Calculated properties

According to transition-state theory on HSE06-D3(BJ)//r²SCAN+rVV10 with a CCSD(T) cluster correction, the reaction SiH3* → SiH2* + H* (decomposition of an adsorbed fragment; the group's H moves to a surface Si atom that is two bonds from its site) at two neighbouring top atoms (Si-SiH3 and bare Si) on 4H-SiC (0001) surface with the remaining sites H-covered (0.98 nm² slab cell) (remark: r2SCAN+rVV10 missed its lab check on barriers) has a log10 of the rate constant of crossing the barrier in s⁻¹ (1100 °C) of 11.0, a log10 of the rate constant of crossing the barrier in s⁻¹ (1350 °C) of 11.3 and a log10 of the rate constant of crossing the barrier in s⁻¹ (1600 °C) of 11.5.
At the hybrid DFT (HSE06) level, an Y dopant on a Ta site in ferroelectric lithium tantalate (remark: the host's gap is unsure) shows a transition level above valence band (+4/+3) of 0.46 eV, a transition level below conduction band (+4/+3) of 5.03 eV, a transition level above valence band (+3/+2) of 0.89 eV, a transition level below conduction band (+3/+2) of 4.60 eV, a transition level above valence band (+2/-2) of 1.33 eV and a transition level below conduction band (+2/-2) of 4.16 eV.
According to ωB97M-V//ωB97X-D3(BJ), the gas-phase dissociation Zr(OMe)4(NH3)⁺ → Zr(OMe)4 + NH3⁺ (remark: not checked against measurements) has a dissociation energy at 0 K of 2.55 eV.
According to r²SCAN+rVV10 with HSE06 band edges + a hydrogenic model with r²SCAN's band mass, a Sn dopant on an In site in cubic AlIn3As4 (P-43m, #215) (alloy with ordered site occupancies, growth conditions best suited to forming the defect, μ_Sn − μ_Sn(elemental) = -0.18 eV, μ_In − μ_In(elemental) = -0.72 eV) (remark: not checked against measurements) has a formation energy with Fermi level at valence band top (charge 0) of 0.38 eV.
According to transition-state theory on optB88-vdW//r²SCAN+rVV10, dicarbonyl(cyclopentadienyl)(ethyl)ruthenium adsorbed on Cu2O(100) with 5.6 bridging OH per nm² (a model of copper's native oxide) (1.43 nm² cell, gas at 10 Pa) (remark: not checked against measurements) has a log10 of the equilibrium fractional coverage by the intact molecule, ignoring reactions (250 °C) of -6.4.
According to hybrid DFT (HSE06), a Pd interstitial in silicon (lowest formation energy configuration for each q) has a change in formation energy at a hydrostatic volume change of -1.5% (charge 0) of 76 meV, a change in formation energy at a hydrostatic volume change of +1.5% (charge 0) of -71 meV, a change in formation energy at -2% biaxial strain in the (001) plane (charge 0) of 120 meV, a change in formation energy at +2% biaxial strain in the (001) plane (charge 0) of -127 meV, a change in formation energy at -1% strain under uniaxial stress along [110] (charge 0) of 25 meV and a change in formation energy at +1% strain under uniaxial stress along [110] (charge 0) of -32 meV.
According to RPBE//rev-vdW-DF2, the reaction RhO(hfac)* → Rh(hfac)* + O* on Rh(211) (hfac: hexafluoroacetylacetonate) (remark: this method puts whole depositions too far uphill) has a reaction energy (each species adsorbed separately) of -0.36 eV.
At the B2GP-PLYP-D3(BJ)//ωB97X-D3(BJ) level, the gas-phase DEA channel GaO(OH) + e⁻ → GaO⁻ + OH (remark: not checked against measurements) shows a thermochemical threshold energy at 0 K of 1.23 eV.
According to B3LYP-D4/C-PCM with no outer waters, CH3O3S⁻(aq) (singlet; ligand, in any protonation state: methanesulfonate) has a highest harmonic wavenumber of 3170 cm-1.
According to ωB97X-D3(BJ), the gas-phase reaction Ru(tmm)(CO)2 + Si(OH)(NH2)3 → RuH(OSi(NH2)3)(tmm)(CO)2 (second reactant: a molecular model of a silanol on nitride; surface modeled: silicon nitride; tmm: trimethylenemethane) has an activation entropy at 298 K and 1 bar (from separated reactants, singlet path) of -189.8 J/(mol K) and a zero-point contribution to the activation enthalpy (from separated reactants, singlet path) of -8.1 kJ/mol.
According to r²SCAN+rVV10, a 5-layer stack of WSe2 in AbA BcB CaC AcA CbC stacking (sites labeled bottom to top, uppercase for anions and lowercase for cations) (remark: not checked against measurements) has a valence band maximum relative to the vacuum above (at Γ) of -5.124 eV, a share of the valence band maximum on layer 1 from the bottom of 2 %, a share of the valence band maximum on layer 2 from the bottom of 15 %, a share of the valence band maximum on layer 3 from the bottom of 37 %, a share of the valence band maximum on layer 4 from the bottom of 36 % and a share of the valence band maximum on layer 5 from the bottom of 11 %.
At the hybrid DFT (HSE06) level, a regular Si-Si bond with added 2 H near the interface of nitrided SiO2 on Si(001) (depth in Si = 1.2 Å, relative to interface 1) (remark: one site in one model; not checked against measurements) shows a passivation reaction energy (negative if exothermic) exchanging atoms with H2 molecules (Fermi level at mid-gap of Si) of -0.19 eV.
According to ωB97X-D3(BJ), the transition state of the gas-phase silylation MoH2Cp2 + SiH2Cl2 → MoH(SiHCl2)Cp2 + H2 (singlet pathway) has a magnitude of the imaginary frequency of 464 cm-1, a H-Si distance (additional bond between the two reactants) of 1.86 Å, a H-Si Mayer bond order (additional bond between the two reactants) of 0.28 and a total Hirshfeld charge on the first reactant's atoms of 0.21 e.
At the scalar-relativistic r²SCAN level, an isolated pair of neutral Ta and Au atoms (lowest electronic state found, spin-unrestricted) shows a net number of unpaired spins (1 Å apart) of 4, a net number of unpaired spins (1.1 Å apart) of 4, a net number of unpaired spins (1.2 Å apart) of 4, a net number of unpaired spins (1.3 Å apart) of 4, a net number of unpaired spins (1.4 Å apart) of 4 and a net number of unpaired spins (1.5 Å apart) of 4.
According to r²SCAN ΔSCF on r²SCAN+rVV10 geometries, a Cl atom (in Cl2Si; bonded to Si, and to Ir of the surface) of reacted SiH2Cl2 (split into Cl2Si (on Ir) and 2 × H (on Ir)) on clean Ir(111) surface (0.98 nm⁻² coverage) (remark: not checked against measurements; other products may be lower) has a core-level Cl 2p3/2 binding-energy shift (relative to Cl bonded to Si in gaseous SiH2Cl2, after adding the adsorbate-free surface's work function) of -2.06 eV, an initial-state part of the Cl 2p3/2 shift (relative to Cl bonded to Si in gaseous SiH2Cl2, after adding the adsorbate-free surface's work function) of 1.09 eV and a final-state (screening) part of the Cl 2p3/2 shift (relative to Cl bonded to Si in gaseous SiH2Cl2, after adding the adsorbate-free surface's work function) of -3.15 eV.
According to r²SCAN with a full core hole, an O atom (neighbours In at 2.11 Å (which has 6 O), In at 2.13 Å (6 O), In at 2.14 Å (6 O), In at 2.40 Å (6 O)) in non-crystalline In–Ga–Zn oxide with [In]:[Ga]:[Zn] = 3:1:1 (quenched, defect-free, sample ID 3, 1 eV broadening applied, energy calibrant: measured ZnO peak) (remark: not checked against measurements; a learned potential made the glass) has a peak cross-section of the O K-edge absorption (1st of 2 peaks) of 0.99 Mb and a peak cross-section of the O K-edge absorption (2nd of 2 peaks) of 0.96 Mb.
At the r²SCAN-D4//ωB97X-D3(BJ) level, the gas-phase ion-pair formation e⁻ + PhSH → C6H5S⁺ (SMILES [S]c1ccccc1) + H⁻ + e⁻ (parent molecule: benzenethiol) (remark: not checked against measurements; a ground state's spin is unsure) shows a thermochemical threshold energy at 0 K of 10.97 eV.
According to DLPNO-CCSD(T)/CBS//B3LYP-D4 plus ωB97M-V/SMD solvation, the reaction of Si(OH)3-H with F⁻ in water that breaks the Si–H bond (microsolvated by 3 extra waters, 1 mol/L etchant, associative route) (remark: this method missed its lab check) has a Gibbs energy of the reactant complex relative to the separated reactants (25 °C) of 14.8 kJ/mol, a Gibbs energy of the first transition state relative to the separated reactants (Si-F forms, 25 °C) of 40.4 kJ/mol, a Gibbs energy of the first intermediate relative to the separated reactants (adduct, 25 °C) of 29.8 kJ/mol, a Gibbs energy of the second transition state relative to the separated reactants (Si-H breaks, 25 °C) of 80.9 kJ/mol, a Gibbs energy of the second intermediate relative to the separated reactants (with the bond broken and a new group on the center, 25 °C) of 56.6 kJ/mol and a Gibbs energy of the product complex relative to the separated reactants (25 °C) of -61.3 kJ/mol.
According to HSE06 on r²SCAN geometries, an In atom (bonded to 6 O; 2.56 Å from the defect) at interstitial H (charge +1; as a hydroxyl; nearest metals Zn at 2.4 Å, Ga at 2.5 Å, Ga at 2.5 Å, In at 2.6 Å and In at 3.0 Å) in low-density a-InGaZnO4 model with ρ = 5.53 g·cm⁻³ (remark: such values missed their lab check, which had only other elements; a learned potential made the glass) has a quadrupole coupling C_Q of ¹¹⁵In of 250 MHz.
At the rev-vdW-DF2 on r²SCAN+rVV10 geometries level, the reaction Si-OH + NH3 → Si-NH2 + H2O of one molecule with one Si-OH bond in a-SiO2 (1 OH per 6 Si, Si36O75H6 supercell) (mean from a sample of 3 typical bonds) (remark: barely checked against measurements; the glass is a bond-switching model; probably about 0.2 eV too low, to judge by coupled cluster on molecules) shows a transition-state energy (relative to the free gas and the empty glass) of 1.21 eV and an activation barrier (from the molecule's lowest state beside the bond) of 1.57 eV.
At the rev-vdW-DF2 level, SiH3SiH2SiH2(ads) on Si-terminated TiSi2(111), C54 phase shows a net Bader charge on the adsorbate of -0.53 e, a work function change on adsorption (one adsorbate per 1.36 nm²) of -0.08 eV and a highest harmonic wavenumber of the adsorbate of 2128 cm-1.
At the harmonic transition-state theory on rev-vdW-DF2 level, cyclo[CH(O)CHCHCHCH]* → C5H5* + O* on the Ni(111) surface (remark: this method missed its lab check on barriers) shows a log10 of the forward rate constant in s⁻¹ (200 °C) of 9.2, a log10 of the forward rate constant in s⁻¹ (300 °C) of 10.0, a log10 of the forward rate constant in s⁻¹ (400 °C) of 10.5 and a log10 of the backward rate constant in s⁻¹ (300 °C, per site at unit coverages) of -0.4.
According to PBE0-D3(BJ)//ωB97X-D3(BJ), the gas-phase dissociative ionization e⁻ + TaF5(AsH3) → TaF4(AsH3) + F⁺ + 2 e⁻ (remark: not checked against measurements) has a thermochemical threshold energy at 0 K of 23.46 eV.
At the LC-ωPBE-D3(BJ)/SMD//B3LYP-D4 level, the aqueous cleavage of the Ge-F bond of [GeF5-F]²⁻ by OH⁻ (reactants plus 3 explicit H2O, etchant conc. 1 M, dissociative mechanism) (remark: this method missed its lab check; continuum solvation is poor at so high a charge; rough, as its top isn't a saddle) shows a Gibbs energy barrier at 25 °C (largest rise from the reactants or any minimum reached first) of 145.8 kJ/mol and a log10 of the Eyring rate per bond in s⁻¹ (25 °C, 1 mol/L of etchant) of -12.8.